Crystal; System; Theory; Result
the third transition state in the aqueous oxidation of the Ge-Si bond of Ge(SiH3)2(OH)-SiH3 (a cluster model of SiGe) by H2O2; "3 further explicit waters, etchant at 1 mol/L, multistep oxidation; at this point: Ge-O forms, O-O breaks and 2 H transfers"; B3LYP-D4/C-PCM; "distance between the central Ge and the leaving Si 3.027 Å; imaginary frequency magnitude 422 cm^-1; d(Ge–O) of the forming bond 2.570 Å; forming bond–leaving group bond angle 34 degrees"
second intermediate in the aqueous oxidation of the Ge-Si bond of Ge(SiH3)(OH)2-SiH3 (a cluster model of SiGe) by HO2⁻; "3 further explicit waters, etchant at 1 mol/L, multistep oxidation; at this point: with the bond whole"; B3LYP-D4/C-PCM; distance between the central Ge and the leaving Si 2.441 Å
transition state in the aqueous cleavage of the Ge-Si bond of Ge(SiH3)3-SiH3 (a cluster model of SiGe) by water; "3 further explicit waters, in pure water, direct path with no adduct; at this point: Ge-O forms, Ge-Si breaks and H transfer"; B3LYP-D4/C-PCM; "distance between the central Ge and the leaving Si 3.791 Å; imaginary frequency magnitude 58 cm^-1; d(Ge–O) of the forming bond 3.203 Å; forming bond–leaving group bond angle 56 degrees"
second transition state in the aqueous oxidation of the Ge-Si bond of GeF3-SiH3 (a cluster model of SiGe) by HO2⁻; "3 further explicit waters, etchant at 1 mol/L, multistep oxidation; at this point: Ge-O forms and O-O breaks"; B3LYP-D4/C-PCM; "distance between the central Ge and the leaving Si 4.484 Å; imaginary frequency magnitude 451 cm^-1; d(Ge–O) of the forming bond 2.204 Å; forming bond–leaving group bond angle 23 degrees"
second transition state of Ge-Si bond rupture in the wet etching of SiGe by aqueous HF2⁻ (cluster model Ge(SiH3)F2-SiH3); "3 further explicit waters, etchant at 1 mol/L, associative path; at this point: Ge-F forms, Ge-O breaks and H transfer"; B3LYP-D4/C-PCM; "distance between the central Ge and the leaving Si 2.399 Å; imaginary frequency magnitude 40 cm^-1; d(Ge–F) of the forming bond 3.110 Å; forming bond–leaving group bond angle 70 degrees"
the second transition state in the aqueous oxidation of the Ge-Si bond of GeH(SiH3)(OH)-SiH3 (a cluster model of SiGe) by peracetic acid; "3 further explicit waters, etchant at 1 mol/L, multistep oxidation; at this point: Ge-O forms, Ge-Si breaks, O-O breaks and 2 H transfers"; B3LYP-D4/C-PCM; "distance between the central Ge and the leaving Si 2.484 Å; imaginary frequency magnitude 453 cm^-1; d(Ge–O) of the forming bond 2.686 Å; forming bond–leaving group bond angle 40 degrees"
first activated complex in the rupture of the Ge-Si bond of the SiGe model cluster Ge(SiH3)(OH)2-SiH3 by the F⁻ anion in aqueous medium; "4 further explicit waters, etchant at 1 mol/L, associative path; at this point: Ge-F forms"; B3LYP-D4/C-PCM; "distance between the central Ge and the leaving Si 2.385 Å; imaginary frequency magnitude 122 cm^-1; d(Ge–F) of the forming bond 2.541 Å; forming bond–leaving group bond angle 75 degrees"
intermediate in the aqueous cleavage of the Ge-Si bond of GeH(OH)2-SiH3 (a cluster model of SiGe) by water; "3 further explicit waters, in pure water, direct path with no adduct; at this point: with the bond broken and a new group on the center"; B3LYP-D4/C-PCM; distance between the central Ge and the leaving Si 4.199 Å
the second transition state in the aqueous cleavage of the Ge-Si bond of Ge(OSiH3)3-SiH3 (a cluster model of SiGe under its native oxide) by F⁻; "3 further explicit waters, etchant at 1 mol/L, associative path; at this point: Ge-O forms, Ge-Si breaks and H transfer"; B3LYP-D4/C-PCM; "distance between the central Ge and the leaving Si 3.393 Å; imaginary frequency magnitude 130 cm^-1; d(Ge–O) of the forming bond 1.977 Å; forming bond–leaving group bond angle 68 degrees"
first transition state in the aqueous oxidation of the Ge-Si bond of Ge(OSiH3)(SiH3)2-SiH3 (a cluster model of SiGe under its native oxide) by peracetic acid; "3 further explicit waters, etchant at 1 mol/L, multistep oxidation; at this point: Si-O forms and H transfer"; B3LYP-D4/C-PCM; "distance between the central Ge and the leaving Si 2.407 Å; imaginary frequency magnitude 110 cm^-1"